Computed values

ScInN2 (space group P2/m), neutral Sc-on-In antisite (site 2 of 2), 24-atom cell, from the pure elements by SevenNet-l3i5 (machine-learned potential) → E_form -4.39 eV
Ga1 In2 N5 Sc2 (space group R3m), neutral O at an interstitial site, 30-site supercell, all Δμ = 0 relative to the elemental phases by PBEsol (remark: doubtful: it includes the strain energy of another functional's geometry) → E_form 0.66 eV
face-centered cubic Ir, neutral C at an interstitial site, 27-site supercell, all Δμ = 0 relative to the elemental phases by LAK (remark: doubtful: it includes the strain energy of another functional's geometry) → E_form 3.20 eV
Hf1 N3 Ti1 Zr1 (space group P3m1), neutral Ti monovacancy, 24-site supercell, all Δμ = 0 relative to the elemental phases by PW91 (remark: doubtful: it includes the strain energy of another functional's geometry) → E_form 3.14 eV
Mo1 S2 Se6 W3 (space group Pm), neutral Mo-on-W antisite defect (site 2 of 3), 24-site supercell, all Δμ = 0 relative to the elemental phases by r2SCAN+rVV10 (remark: doubtful: it includes the strain energy of another functional's geometry) → E_form -0.42 eV
Ga2 S2 Te1 (space group I41md), neutral native Ga interstitial, 30-site supercell, all Δμ = 0 relative to the elemental phases by MACE-MPA-0 (machine-learned potential) → E_form 1.21 eV
r-BN, neutral B monovacancy, supercell size: 32 atoms, chemical potential limit: B-rich by LDA (remark: doubtful: it includes the strain energy of another functional's geometry) → E_form 10.41 eV
As2 Ga4 P1 Sb1 (space group P3m1), neutral P monovacancy, 32-site supercell, all Δμ = 0 relative to the elemental phases by PBE → E_form 2.53 eV
Ba2 La1 Nb1 O6 (space group C2/m), neutral O monovacancy (4-fold site), 40-site supercell, all Δμ = 0 relative to the elemental phases by PBEsol → E_form 6.30 eV
Ge2 S4 Se4 Si1 Sn1 (space group Pm), neutral S monovacancy (next to 2 Ge and 1 Sn), 24-site supercell, all Δμ = 0 relative to the elemental phases by r2SCAN+D3(BJ) → E_form 1.29 eV
InGaAl2O6 (space group R3), neutral Al vacancy (site 2 of 2), 40-atom cell, from the pure elements by PBE → E_form 11.13 eV
Hf1 N6 Ti4 Zr1 (space group C2/m), neutral N monovacancy (next to 1 Hf, 3 Ti and 2 Zr), 24-site supercell, all Δμ = 0 relative to the elemental phases by PET-OMAD-S (machine-learned potential) → E_form 3.03 eV
Au1 Co3 (space group Pm-3m), neutral Au monovacancy, supercell size: 32 atoms, chemical potential limit: Co-rich by PET-OMat-S (machine-learned potential) → E_form 2.44 eV
Hf1 O4 Sn1 (space group Cmmm), neutral O monovacancy (next to 1 Hf and 2 Sn), biaxial ε_∥ = +1.6% on (100) ≡ {110}_tet, 24 atoms/cell, μ_i from the pure elements by PBE → E_form 4.22 eV
Cu1 Sb1 Sr1 (space group P63/mmc), neutral Sb monovacancy, 24-site supercell, all Δμ = 0 relative to the elemental phases by PBEsol → E_form 3.58 eV
B1 F4 In1 (space group Pnma), neutral F monovacancy (site 2 of 3), 24-site supercell, all Δμ = 0 relative to the elemental phases by revTPSS (remark: doubtful: it includes the strain energy of another functional's geometry) → E_form 5.74 eV